First-principles data

[r2SCAN+SOC] hexagonal Zr5Sb3P (P6_3/mcm), neutral nitrogen in an interstitial position, 36 atoms per supercell: DOS within ~0.4 eV of E_F = 0.508 states/eV per atom
[HISS] HfTiN (C2/m), neutral Hf interstitial, 36-atom cell: DOS within ~0.4 eV of E_F = 0.394 states/eV per atom
[DFT (r2SCAN)] LiAlSnSe4 (Imma): conduction-band effective mass = 0.39 m0
[HISS] monoclinic Zr2TiSnTe8 (P2/m): DOS within ~0.4 eV of E_F = 0.261 states/eV per atom
[DFT (r2SCAN)] rhombohedral Sc2ZnO4 (R3m), neutral scandium vacancy (6-fold site), 28-atom simulation cell, with respect to the elemental phases: energy of formation = 13.54 eV
[DFT (r2SCAN)] monoclinic NaBiW2O8 (C2/m): average volume per atom = 13.4 Å^3/atom
[PBEsol+DMFT] monoclinic TiAgIn(1 0 0) slab (C2/m), 7.1 Å thin film: largest long-lived d-shell local moment in the paramagnetic state = 0.878 μB, highest instantaneous on-site magnetic moment of the d electrons = 1.847 μB, quasiparticle mass enhancement 1/Z = 1.806
[DFT (r2SCAN)] monoclinic Co2Pt3Ni4 (C2/m), platinum-site manganese (next to 3 Co, 7 Ni and 2 Pt), sublattice concentration 1/12: DOS within ~0.4 eV of E_F = 0.857 states/eV per atom, spin polarisation near the Fermi level = -66.52 %, total spin moment m_s of the cell = 36.25 μB, largest single-site spin moment (m_max) = 3.742 μB
[r2SCAN+D3(BJ)] Sn2TiS4TeSe (Cm): average distance between Se and its 3 nearest neighbours = 2.598 Å, average distance between Te and its 3 nearest neighbours = 2.851 Å
[r2SCAN+D3(BJ)-ATM] rhombohedral Zn4S3Te (R3m): average volume per atom = 21.4 Å^3/atom
[optB86b-vdW] TiNbMoGa (P4mm), Pb substituting for Ga, 1 in 8: DOS within ~0.4 eV of E_F = 0.557 states/eV per atom
[hybrid DFT (HSE06)] Ti6Pb2O (P-3m1), (10-10) surface, 5.1 Å film: DOS within ~0.2 eV of E_F = 0.701 states/eV per atom
[BEEF-vdW] Re2SeTe3 (P-1), sheet, 2 layers: conduction band minimum below the vacuum level = 4.13 eV
[DFT-PBEsol] hexagonal Ba4CaInAl5 (P-6m2), aluminum-site silicon (4-fold site), sublattice concentration 1/20: DOS within ~0.4 eV of E_F = 0.611 states/eV per atom
[r2SCAN+SOC] tetragonal MgLaGa2Al(1 0 0) slab (I-4m2), 8.6 Å thin film (remark: doubtful: it includes the strain energy of another functional's geometry): surface formation energy = 1.14 J/m^2
[N12] Ga4N3P (Pmn21), neutral N vacancy (site 2 of 2), 32-atom cell, from the pure elements (remark: doubtful: it includes the strain energy of another functional's geometry): energy of formation = 2.38 eV
[hybrid DFT (HSE06)] rhombohedral Tl2ZrBr6 (R-3), zirconium-site niobium, sublattice concentration 1/4: calculated E_gap (HOMO-LUMO) = 1.577 eV, total spin moment m_s of the cell = 1 μB, largest single-site spin moment (m_max) = 0.773 μB
[BLYP] baddeleyite TiO2, titanium-site copper, sublattice concentration 1/8: total spin moment m_s of the cell = 1 μB, largest single-site spin moment (m_max) = 0.370 μB
[DFT (r2SCAN)] Y2TaNbO8 (P1): calculated maximum bandgap in the neighbourhood of the Fermi energy = 3.937 eV, calculated E_gap (HOMO-LUMO) = 3.937 eV
[DFT (r2SCAN)] MgHfZrIn (Pmmm): average volume per atom = 21.5 Å^3/atom
[HISS] As2Se3, selenium-site sulfur (3-fold site) in a sheet, sublattice concentration 1/27: calculated maximum bandgap in the neighbourhood of the Fermi energy = 1.392 eV, calculated E_gap (HOMO-LUMO) = 1.392 eV
[TM] orthorhombic Fe4OF7 (Imm2) (remark: doubtful: the moment doesn't fit the electron count, so bands are partly filled on this k-mesh): calculated E_gap (HOMO-LUMO) = 0.000 eV
[DFT-PBEsol] Sc3S2 (R-3c), (0001) surface, 8.8 Å film: DOS within ~0.2 eV of E_F = 1.160 states/eV per atom
[HISS] Ti5Sn, thin film exposing the (100) face, about 8 Å thick, with hafnium in place of the outermost titanium: DOS within ~0.2 eV of E_F = 0.574 states/eV per atom